Simulation summary

compound, space group, functional, E_form [eV/atom]
CaYNO, P4/mmm, TPSS, -2.39